[r2SCAN with semicore states] amorphous oxide with a metal composition of In:Ga:Zn = 4:1:1, In atom (bonded to 5 O at 2.04 to 2.21 Å), pristine structure from quench run 4 (remark: such values missed their lab check, which had only other elements; a learned potential made the glass): C_Q (e²qQ/h) of ¹¹⁵In = -248 MHz
[optB88-vdW//rev-vdW-DF2] layer of B adatoms on the (111) surface of Mo, cell cross-section 1.2 nm^2 (remark: lies above a mixture of thinner and denser layers in rev-vdW-DF2): mean reaction energy per adsorbate for forming the adlayer from BH3(g) and H2(g), at 3.3 nm⁻² = -1.57 eV, mean reaction energy per adsorbate for forming the adlayer from BH3(g) and H2(g), at 4.2 nm⁻² = -1.59 eV, mean reaction energy per adsorbate for forming the adlayer from BH3(g) and H2(g), at 5.8 nm⁻² = -1.53 eV
[r2SCAN on r2SCAN+rVV10 geometries] organosilicate glass (SiCOH) with CH2 as a quarter of its bridges (modelled as Si32C16O48H32), reaction Si-O + H2 → Si-H + H-O of one molecule with one Si-O bond, lowest found in a search over such bonds (remark: the same calculation in r2SCAN+rVV10 missed its lab check on reaction energies; the glass is a bond-switching model): energy change on reaction, starting from the free gas and the gas-free glass (negative when favoured) = 0.90 eV
[r2SCAN+rVV10//rev-vdW-DF2] reaction Al(C2H5)(dmap)* → Al(dmap)* + C2H5* on Al/Ni-terminated NiAl(110), dmap: 1-dimethylamino-2-propoxide (remark: the same calculation in rev-vdW-DF2 missed its lab check): forward barrier Ea,fwd, referenced to the adsorbed reactant = 1.02 eV
[r²SCAN] RuTi (space group Pm-3m), Ru diffusion via vacancies, self-diffusion, rich conditions limited only by precipitation of the pure elements or spontaneous vacancies, not by secondary compounds (remark: this method missed its lab check; an upper bound; diffusion in real samples may be far faster): Ea for diffusion, equilibrium cv, Ru-rich = 7.19 eV, Ea for diffusion, equilibrium cv, Ti-rich = 5.50 eV
[ωB97X-D3(BJ)] gaseous RuH(PF3)2⁺, singlet, cation of: hydridobis(trifluorophosphine)ruthenium: zero-point energy correction = 0.862 eV
[a collision-limit estimate on PBE0-D3(BJ)] gas-phase reaction Pt(PF3)3 → Pt(PF3)2 + PF3 (remark: not checked against measurements): log10 of an upper bound on the high-pressure rate constant in s⁻¹ at 200 °C = 3.0, log10 of an upper bound on the high-pressure rate constant in s⁻¹ at 300 °C = 5.7, log10 of an upper bound on the high-pressure rate constant in s⁻¹ at 400 °C = 7.6
[PBEsol ΔSCF on r2SCAN+rVV10 geometries] hydrogen-passivated Ge(100)-2×1 surface with a single H on every dimer atom, C atom (in C6H18HfN3; bonded to 3 H and N; one of 6 alike) of the adsorbed product of the step Ge-H* + Hf(NMe2)4 → Ge-Hf(NMe2)3* + HNMe2, adsorption density 0.78 nm⁻² (remark: its lab check passed, but had no case like this; the product may have lower forms): C 1s core-electron binding energy (CEBE) from the adsorbate-free substrate's vacuum level on a scale anchored to one measured line = 290.84 eV
[r2SCAN+rVV10] a free-standing (111) film of 5 cation layers cut from non-polar orthorhombic (Pbcn) HfO2, indexed on a 4.9 × 5.7 × 5.2 Å cell, at +3% biaxial strain, bare (remark: not checked against measurements): mean effective coordination number CN_eff for cation plane 1 from the top surface and its counterpart from the bottom surface = 4.7, mean effective coordination number CN_eff for cation plane 2 from the top surface and its counterpart from the bottom surface = 5.8, mean effective coordination number CN_eff for cation plane 3 from the top surface and its counterpart from the bottom surface = 5.8
[r²SCAN] magnesium-doped ZrO2 in the polar Pca2_1 phase, Mg on 3.12% of cation sites with compensating V_O on 1.56% of O sites, in-plane lattice fixed to the polar phase's (111) plane at +3% biaxial strain, most stable orientation of this phase, one Zr31MgO63 special quasirandom structure (remark: not checked against measurements; the polar phase is strongly distorted; the best-oriented polar phase is strongly distorted): relative energy (polar Pca2_1 film = 0) = 0.0 meV per formula unit
[r²SCAN] amorphous oxide with a metal composition of In:Ga:Zn = 1:1:2, O atom (bonded to 2 In and 2 Zn; 3.29 Å from the defect) at interstitial H (charge +1; as a hydroxyl; nearest metals Zn at 2.3 Å, In at 2.6 Å, In at 2.8 Å, Ga at 2.8 Å and Zn at 3.3 Å) (remark: not checked against measurements; a learned potential made the glass; without the cell's charged background, about 0.2 eV higher per unit of positive charge; with the core hole its sign may differ): O 1s binding energy shift in the initial-state approximation, relative to the O mean in the pristine film = -0.35 eV, initial-state O 1s core-level shift (CLS) from the same atom's binding energy in the pristine structure = 0.31 eV
[r2SCAN on r2SCAN+rVV10 geometries] m-ZrO2 (001) slab in vacuum (P21/c, 8 cation layers), adsorbate-free (remark: not checked against measurements): E_surf (mean of both faces) = 1.58 J/m^2, E_rel (reference: bulk monoclinic P21/c) = 331.7 meV per cation, magnitude of the vacuum-level offset between the two faces = 0.00 eV
[ωB97X-D3(BJ)] gaseous Li(Me-amd)⁺, doublet, cation of: (N,N'-dimethylacetamidinato)lithium: r(Li-N) (center to ligand) = 1.987 Å, angle N-Li-N = 67 degrees
[binary-encounter-Bethe (BEB) theory on Hartree-Fock orbitals with an ωB97M-V threshold] gaseous GeMe2(NH2), name: amidodimethylgermanium (remark: not checked against measurements): maximum total electron ionization cross section σ_max = 12.1 Å², electron impact energy at maximum σ_ion = 69 eV
[PBEsol (partly with r2SCAN force constants) + T-matrix and Boltzmann transport] zincblende boron arsenide, Sb atom occupying an As lattice site (Sb_As), neutral defects at 1e20 cm⁻³ (remark: the same calculation in r2SCAN missed its lab check): mean phonon relaxation rate due to defect scattering at 1.5 THz = 0.13 ns⁻¹, mean phonon relaxation rate due to defect scattering at 2 THz = 0.52 ns⁻¹, mean phonon relaxation rate due to defect scattering at 3 THz = 6.7 ns⁻¹, mean phonon relaxation rate due to defect scattering at 4 THz = 65 ns⁻¹, mean phonon relaxation rate due to defect scattering at 6 THz = 26 ns⁻¹, mean phonon relaxation rate due to defect scattering at 8 THz = 18 ns⁻¹
[LDA] (Al + V)-doped rutile TiO2 (16-f.u. cell, Ti sites substituted with 1 Al and 1 V), minimum-energy configuration among those examined, no residual stress, sp. gr. Cm, rutile parent-cell axes (a ≤ b) (remark: not checked against measurements; undoped rutile TiO2 comes out much too soft; includes local shifts around the defects): polar displacement parallel to a averaged over titanium sites = 0.006 Å, mean Ti polar displacement along the b axis = 0.006 Å, average Ti polar off-centering along c = 0.023 Å